Calculated properties

Calculations on the point defect P_O (site 2 of 3) in Ba2Sc2O5 in Pbam (1/20 substitution) with N12-SX yield a computed width of the largest electronic gap close to EF of 1.943 eV, a computed energy separation between the highest filled and lowest empty states of 1.943 eV, a total spin moment ms of the cell of 1 Bohr magnetons and a highest spin moment of any atom of 0.359 Bohr magnetons.
With r²SCAN+SOC, we obtain for the neutral point defect V_Ga (site 1 of 2) in Ga3AlP2Sb2 in Amm2 (32 atoms per supercell, pure elements as reference) an E_form of 2.57 eV.
Calculations on the point defect Cu_Ni (11-fold site) in Ni6HfGe4 in P-6m2 (1/18 substitution) with GGA-PBEsol yield an energy of substitution of 0.71 eV.
Calculations on a (0 1 0) slab of Ru2PtCuAl2 in Cmmm (12.6 Å thick layer) with GGA-PBEsol yield a density of states within about 0.2 eV of the Fermi energy of 0.908 states/eV per atom.
Calculations on the point defect Hg_Li in RbLiCrO4 in P6_3 (1/6 substitution) with GGA-PBEsol yield an energy of substitution of 4.54 eV.
With GGA-PBEsol, we obtain for Pd5Zn2Si in Pbam a density of states within about 0.4 eV of the Fermi energy of 0.273 states/eV per atom, a GH of 63.79 GPa, a VRH Young's modulus of 171.4 GPa, a ν (Hill average) of 0.343, a vL (polycrystal) of 5.074 km s⁻¹ and a shear sound speed (polycrystalline) of 2.479 km s⁻¹.
With HSE, we obtain for a (1 1 0) slab of MnPd2In in Fm-3m (8.9 Å thick layer) a density of states within about 0.2 eV of the Fermi energy of 0.344 states/eV per atom and a highest spin moment of any atom of 4.608 Bohr magnetons.
Calculations on the neutral point defect V_I (site 3 of 3) in Rb4KI5 in Immm (30 atoms per supercell, pure elements as reference) with WC (remark: doubtful: it includes the strain energy of another functional's geometry) yield an E_form of 4.44 eV.
Calculations on the neutral point defect V_Zn in Ti5ZnAl4 in P4/mmm (periodic cell with 40 atoms) with GGA-PBEsol yield a density of states within about 0.4 eV of the Fermi energy of 0.938 states/eV per atom.
Calculations on a film with its surfaces parallel to the (110) planes of Pd8Te (thickness ≈ 12 Å, Pt substituted for the outermost Pd) with vdW-DF2 yield a workfunction of 5.93 eV.
Calculations on the point defect Pd_In in chalcopyrite copper indium sulfide in I-42d (1/8 substitution) with r²SCAN yield a lattice parameter a of 5.533 Å, a c of 10.90 Å, an average distance from the impurity site to the 4 nearest atoms of 2.378 Å and a relative change in volume per atom of -1.708 %.
Calculations on a neutral Ga vacancy in CuZn2GaSe4 in R3m (32-atom cell) with r²SCAN yield a density of states within about 0.4 eV of the Fermi energy of 0.301 states/eV per atom.
Calculations on PtNi5Ga2 in I4/mmm with GGA-PBEsol yield a density of states within about 0.4 eV of the Fermi energy of 0.973 states/eV per atom, a spin polarization near EF of -26.82 % and a highest spin moment of any atom of 0.336 Bohr magnetons.
Calculations on the neutral point defect Y_In (site 2 of 2) in LaYIn6 in P-6m2 (periodic cell with 24 atoms) with GGA-PBEsol yield a density of states within about 0.4 eV of the Fermi energy of 0.475 states/eV per atom.
With GGA-PBEsol, we obtain for ZrW2MoN2 in P4mm a bulk elastic modulus of 267 GPa.
With r²SCAN, we obtain for Rh substituting for Ir in MgIrP in P21/c (1 in 8) a density of states within about 0.4 eV of the Fermi energy of 0.205 states/eV per atom.
Calculations on Ti8PbO9 in R3m (dopants close together) with GFN1-xTB (tight binding) yield a density of states within about 0.4 eV of the Fermi energy of 1.713 states/eV per atom.
With GGA-PBEsol, we obtain for the (010) surface of Mg2La3Pt2AuIn in Amm2 (13.2 Å film) a workfunction of 2.82 eV.
Calculations on a neutral Se-on-Ge antisite (site 6 of 6) in Ge6SSe4Te in P3m1 (48-atom cell, from the pure elements) with r²SCAN yield an E_form of 1.82 eV.
With PET-OMAD-S (machine-learned potential), we obtain for Pb5SSe3Te in Cm a heat of formation of -0.49 eV per atom.
Calculations on the (001) surface of CoPTe in P213 (5.8 Å film) with GGA-PBEsol (remark: doubtful: the gap is so narrow that the bands may be crossed or inverted) yield a computed E_gap of 0.09 eV.
Calculations on the point defect Sr_U in U2PtC2 in I4/mmm (1/10 substitution) with GGA-PBEsol yield a density of states within about 0.4 eV of the Fermi energy of 1.713 states/eV per atom, a spin polarization near EF of 49.03 %, a total spin moment ms of the cell of 9.173 Bohr magnetons and a highest spin moment of any atom of 0.868 Bohr magnetons.
Calculations on Ag2HgSnS2Te2 in Fmm2 with r²SCAN yield a computed energy separation between the highest filled and lowest empty states of 0.000 eV.
With HSE, we obtain for the (001) surface of Nb8Ir in Fmmm (13.7 Å film) (remark: doubtful: it includes the strain energy of another functional's geometry) a surface energy of 2.65 J m-2.